Calculated properties

- near-interfacial oxygen vacancy in the HfO2/GaN(0001) system, 3.0 Å inside the a-HfO2 layer, measured from interface 1 with the Ga-face (0001) of GaN, site bonded to 3 Hf atoms, with the Fermi level at the GaN VBM and the O2 molecule as the chemical-potential reference: DFT (r2SCAN) (remark: one site in one model; the defect moves or rebonds away from this site; a lower structure may be missing; not checked against measurements) formation energy, charge state +2 -0.60 eV
- γ-InSe (R3m) with Ge on 6.25% of the In sites (1.1×10²¹ cm⁻³), bulk layered crystal, periodic array of neutral dopants, site beside 3 Se and 1 In (in its layer's upper half, along z), at the undoped r2SCAN+rVV10 lattice, site symmetry 3m, no spin-orbit coupling: TASK on r²SCAN+rVV10 geometries (remark: not checked against measurements; another form is close in energy, and other methods may prefer it; its carriers are neither clearly free nor bound) VBM shift upon doping, with host-core alignment -0.040 eV, unfolded spectral weight of the valence band maximum 99 %, Ge character of the VBM 1.2 %, E_v(minority spin) − E_v(majority spin) 0.019 eV
- clean (100) surface of MgO, one impact of a neutral 5 eV H atom, 0° (normal) incidence, 1.09 Å from O and 1.11 Å from Mg, both at zero depth, 0 K, depth below the topmost host atom, negative for positions above it: r²SCAN molecular dynamics (remark: the total energy wasn't well conserved; one trajectory, not a mean) projectile KE after 11.9 fs 1.69 eV, projectile KE after 15.4 fs 0.82 eV, projectile KE after 55.2 fs 0.39 eV, projectile KE after 106.2 fs 0.33 eV, projectile KE after 156.6 fs 0.12 eV, projectile KE after 217.4 fs 0.30 eV
- 4H-SiC with SiO2 films on its polar faces, C atom (bonded to 1 H at 1.08 Å and 3 Si at 1.85 to 1.86 Å; bonded to the added H; 3.9 Å into the 4H-SiC from the interface at the Si face (0001) of 4H-SiC) at a Si vacancy with added 3 H (charge -1; 3.4 Å into the 4H-SiC from the interface at the Si face (0001) of 4H-SiC) in a stack: PBEsol ΔSCF on HSE06 geometries (remark: atoms' shifts narrowly missed their lab check; one small model of the interface) C 1s BE shift (reference: mean peak position inside defect-free 4H-SiC) -0.52 eV, initial-state C 1s CLS vs. the mean line of the defect-free 4H-SiC interior -0.81 eV, final-state (FS) part of the carbon 1s photoemission line shift from the interior average of the 4H-SiC in the absence of the defect 0.29 eV
- reaction RuCp2* → Ru(cyclo[CCHCHCHCH])(Cp)* + H* on Ru(10-15) precovered with 1.8 (Cp) per nm², A = 1.69 nm²: harmonic transition-state theory on optB88-vdW//rev-vdW-DF2 (remark: the same calculation in rev-vdW-DF2 missed its lab check on clean surfaces' barriers; an adsorbate's ring lies on the surface, and has nearly left its metal; may be too fast, as any rise to the separated fragments isn't counted) 200 °C forward rate constant, log10(k/s⁻¹) 10.0, 300 °C forward rate constant, log10(k/s⁻¹) 10.6, 400 °C forward rate constant, log10(k/s⁻¹) 11.0
- bixbyite In2O3 (Ia-3, cubic), substitutional calcium impurity at the indium site (CaIn), In site, CN = 6 (O), d_avg = 2.18 Å, M = 1 μB (q = 0), 0 μB (q = -1): HISS (remark: the same atoms are lower as another defect; the host also self-traps holes; from an extrapolated curve; such barriers missed their lab check, and real ones can be far lower) classical barrier for hole capture at charge state -1 (configuration-coordinate diagram) 0.00 eV, Marcus-theory energy barrier to hole capture, initial charge -1 0.01 eV
- calcium and titanium co-doped AlN, hexagonal BN-like polymorph with planarity enforced, 16.7% and 16.7% of cation sites respectively, in-plane cell vectors of the wurtzite phase's (0001) plane scaled by +1% biaxial strain, one special quasi-random Al32Ca8Ti8N48 cell: r²SCAN+rVV10 (remark: not checked against measurements) unit-cell edge length a 3.282 Å, unit-cell edge c 4.497 Å
- molybdenite (MoS2) (P63/mmc, hexagonal), oxygen-titanium pair (OS–TiMo), 2H polytype, at the measured lattice, charge 0, atom: Mo with 1 O at 2.05 Å and 5 S at 2.39 to 2.41 Å, 2.0 Å from the defect: PBEsol ΔSCF on r²SCAN geometries (remark: such values missed their lab check, which had only other elements) Mo 3d BE shift vs. pristine crystal -0.04 eV
- unmodified iridium (111), ordered monolayer of the thiol C11H22S (R-SH → RS* + ½ H2, R = undec-10-enyl), 5.24 × 10¹⁴ molecules/cm², 1 per cell: rev-vdW-DF2 (remark: this kind of calculation missed its lab check; such tilts were far too large) tilt angle of the tails relative to the surface normal 12 °
- hydrogen-passivated Si(100)-2×1 surface with one H bonded to each dimer Si atom, reaction Si-H* + Cu(hfac)(vtms) → Si-Cu(vtms)* + Hhfac (ligand exchange on a hydrogen-ended surface; vtms = vinyltrimethylsilane), simulation cell of area 1.18 nm²: transition-state theory on r²SCAN+rVV10 (remark: not checked against measurements; crowded by its periodic images; the products lie above the transition state) log10 of the first-order rate constant in s⁻¹ for barrier crossing from the adsorbed state at 100 °C 0.8, log10 of the first-order rate constant in s⁻¹ for barrier crossing from the adsorbed state at 200 °C 3.4, log10 of the first-order rate constant in s⁻¹ for barrier crossing from the adsorbed state at 300 °C 5.2, log10 of the first-order rate constant in s⁻¹ for barrier crossing from the adsorbed state at 400 °C 6.4
- adsorbate-free m-HfO2(001), etch step CH2F2(g) → CH2F (on 1 Hf and 1 O) + F (on 2 Hf), with the surface's Hf-O parted (CH2F2 breaking its C-F bond), cell area 1.06 nm²: HSE06-D3(BJ)//r²SCAN+rVV10 (remark: not checked against measurements; the surface is metastable, as it has a lower form) forward activation barrier starting from the adsorbed reactant 1.23 eV, ΔE_TS (relative to the separated reactants) 0.57 eV, barrier height for the reverse reaction 3.90 eV
- rutile GeO2 (P42/mnm, tetragonal), hydrogen interstitial (H(i)), defect charge +1, concentration 1e20 cm⁻³, carrier-phonon scattering not included: r²SCAN + T-matrix and Boltzmann transport (remark: this method missed its lab check on dopants that give free carriers; the defect's scattering is probably a little low) mean phonon scattering rate at 1.5 THz due solely to defect-induced IFC changes 0.12 ns⁻¹, mean phonon scattering rate at 2 THz due solely to defect-induced IFC changes 0.35 ns⁻¹, mean phonon scattering rate at 3 THz due solely to defect-induced IFC changes 1.9 ns⁻¹, mean phonon scattering rate at 4 THz due solely to defect-induced IFC changes 8.6 ns⁻¹, mean phonon scattering rate at 6 THz due solely to defect-induced IFC changes 29 ns⁻¹, mean phonon scattering rate at 8 THz due solely to defect-induced IFC changes 31 ns⁻¹
- one O atom on free-standing single-layer 1H-MoS2 with an opposite-face S divacancy of minimal separation, saddle-point configuration for penetration: rev-vdW-DF2 on r²SCAN+rVV10 geometries (remark: bonds of the sheet break open) magnetic moment from the integrated net spin density 2 μB
- a-In–Ga–Zn–O with cation ratio In:Ga:Zn = 2:1:3, H atom (neighbours Zn at 1.66 Å (which has 3 O), Zn at 1.78 Å (4 O), Zn at 1.86 Å (4 O); nearest O at 2.61 and 2.64 Å) at interstitial H (charge -1; as H on metal; nearest metals Zn at 1.7 Å, Zn at 1.8 Å, Zn at 1.9 Å, Ga at 3.5 Å and In at 3.5 Å): LAK on r²SCAN geometries (remark: such values missed their lab check, which had only other elements; a learned potential made the glass; usually not the lowest form at this charge; includes a lasting rearrangement of the glass) ²H NMR quadrupolar coupling parameter C_Q -0.049 MHz, EFG asymmetry parameter η 0.84
- free-standing rutile (P42/mnm) TiO2(001) slab with 10 cation layers, (2×2) cell, peroxide-type oxygen coverage of 3 added O per 84 Å² on each side: r²SCAN+rVV10 (remark: the same calculation in HSE06 missed its lab check; the k-mesh can miss a band edge) bulk-referenced ionization potential (average of the two surfaces) 7.05 eV
- pristine (001) facet of C54-type TiSi2, C atom (in C2H6ClSi; bonded to 3 H and Si; one of 2 alike) of reacted SiMe2Cl2 (split into C2H6ClSi (on Si and Ti) and Cl (on Ti)), adsorbate coverage of 0.64 per nm²: r²SCAN+rVV10 (remark: the thin slab distorts; the surface is metastable, as it has a lower form; other products may be lower) d(C–H) 1.09 Å, d(C–Si) 1.86 Å, height relative to the topmost heavy atom of the surface before adsorption 3.5 Å